indium phosphide, In on the P site, charge +3, spin 1/2, about Cs symmetry, nucleus: In with 4 P at 2.54 to 2.57 Å, 6.52 Å from the atom with the most spin, mean of 2 alike by HSE06 (remark: this charge is never the stable one; the isotropic part lacks core polarization) → principal ¹¹⁵In hyperfine value (smallest in size) 10.8 MHz, principal ¹¹⁵In hyperfine value (middle in size) 11.5 MHz, principal ¹¹⁵In hyperfine value (largest in size) 24.0 MHz
silicon, substitutional Se dopant paired with a substitutional In dopant, charge 0, spin 1/2, about C3v symmetry, nucleus: In with 3 Si at 2.51 Å and 1 Se at 2.74 Å, part of the defect, 4.12 Å from the atom with the most spin by HSE06 (remark: probably depends on the cell's size; the isotropic part lacks core polarization) → principal ¹¹⁵In hyperfine value (smallest in size) 9.50 MHz, principal ¹¹⁵In hyperfine value (middle in size) 9.50 MHz, principal ¹¹⁵In hyperfine value (largest in size) 28.1 MHz